Calculated properties

| Crystal | Symmetry | Case | Functional | Remark | Result |
|---|---|---|---|---|---|
| Zn<sub>6</sub>S<sub>3</sub>SeTe<sub>2</sub> | P3m1 | - | PET-OMat-S (machine-learned potential) | - | volume per atom 24 Å³/atom |
| GaAl<sub>3</sub>N<sub>4</sub> | P3m1 | -1.5% biaxial strain parallel to (0001) | PBEsol | - | strain energy per atom 7.143 meV per atom; average of the two in-plane principal stresses (tension taken as positive) -7.162 GPa |
| Ba<sub>2</sub>SrTi<sub>2</sub>SnO<sub>9</sub> | Cmmm | - | PBE | - | volume per atom 13 Å³/atom |
| Ga<sub>7</sub>As<sub>6</sub>Sb | I-4m2 | - | r2SCAN | doubtful: it includes the strain energy of another functional's geometry | formation energy from the elements -0.4 eV per atom |
| PdTaNbSe<sub>6</sub> | Cm | -1.5% biaxial strain parallel to (001) | r²SCAN+rVV10 | - | lattice constant a 12.43 angstrom; b lattice parameter 3.331 angstrom; c-axis length 10.49 angstrom; mass density 7.264 g/cm3; mean nearest-neighbour (NN) spacing 2.524 angstrom; distance from tantalum to the closest atom in its first coordination shell 2.591 angstrom |
| BaFeInF7 | C2/c | - | PBE+U | - | highest spin moment of any atom 3.770 μ_B |
| Lu<sub>2</sub>NAs | P3m1 | - | r2SCAN | - | CBM effective mass 0.29 m0 |
| HfTiO<sub>4</sub> | Pnc2 | under biaxial strain of +2.4% in the (001) plane, other dimensions fixed | PBE | - | mean nearest-neighbour (NN) spacing 1.951 angstrom; distance from oxygen to the closest atom in its first coordination shell 1.874 angstrom; longest O–X distance (X = first-shell neighbor) 2.301 angstrom |
| B<sub>2</sub>NP | P-6m2 | - | GFN1-xTB (tight binding) | doubtful | hole effective mass (harmonic mean over directions) 0.207 m0 |
| HfRuPdSi<sub>2</sub> | I-4m2 | lattice parameters set to HfRuNiSi<sub>2</sub> values | rSCAN | - | DOS near E<sub>F</sub> (about ±0.2 eV) 0.334 states/eV per atom |
| Mg<sub>3</sub>CdZn<sub>2</sub>Se<sub>6</sub> | P3m1 | under +2.25% shear between [1-100] and [0001] | PBE | - | mean nearest-neighbour (NN) spacing 2.545 angstrom; distance from selenium to the closest atom in its first coordination shell 2.483 angstrom; longest Se–X distance (X = first-shell neighbor) 2.671 angstrom |
| TiAs | P6<sub>3</sub>/mmc | -1.5% strain applied along the [1-100] axis | PBE | - | average transverse strain 0.439 % |
| TiSnS3Se | P3m1 | - | LDA | - | volume per atom 20 Å³/atom |
| MgNiV<sub>4</sub>O<sub>8</sub> | Cc | - | PBE+U | - | formation energy from the elements -2.4 eV per atom |
| NbSi | Cmmm | - | optB88-vdW | - | volume per atom 16 Å³/atom |
| TaNbC<sub>2</sub> | Cm | -0.5% strain applied along the [001] axis | PBEsol | - | DOS near E<sub>F</sub> (about ±0.4 eV) 0.333 states/eV per atom; strain energy per atom 0.401 meV per atom; longitudinal stress in uniaxial tension (+) or compression (−) -2.464 GPa |
| GeSi<sub>3</sub> | P2/m | +1% strain applied along the [100] axis | Tersoff (force field) | - | volume per atom 21 Å³/atom |
| HfZr<sub>2</sub>WF<sub>12</sub> | R-3m | +0.75% strain applied along the [1-100] axis | LDA | - | computed E<sub>g</sub> 0.0 eV |
| wurtzite MgTe | P63mc | -1.5% biaxial strain in the (0001) plane | PBE | - | hole effective mass (harmonic mean over directions) 0.479 m0; strain energy per atom 3.071 meV per atom; average of the two in-plane principal stresses (tension taken as positive) -0.946 GPa |
| GeSiP<sub>2</sub> | P3m1 | pressurized to 0.5 GPa | rVV10 | - | hole effective mass (harmonic mean over directions) 0.430 m0 |
| Nb<sub>2</sub>HfMoS<sub>4</sub>Se<sub>4</sub> | - | two-dimensional structure | SCAN | - | computed E<sub>g</sub> 0.3 eV |
| WSTe | P6<sub>3</sub>mc | - | LDA | - | volume per atom 20 Å³/atom |
| Ce2TiO6 | P-3m1 | - | BLYP+U | doubtful | CBM effective mass 4.41 m0 |
| Pb<sub>2</sub>ZrTiO<sub>6</sub> | R3m | -1.6% biaxial strain parallel to (0001) | LDA | - | computed lowest direct band-gap energy E<sub>dir</sub> 2.759 eV |